DFT-LDA predicts that Mg$_3$TaAu$_4$ in P4/mmm, No. 123 (cell parameters taken from Mg$_3$HfAu$_4$) has a mean density of states in a window of roughly ±0.2 eV centred on E$_F$ of 0.424 states/eV per atom.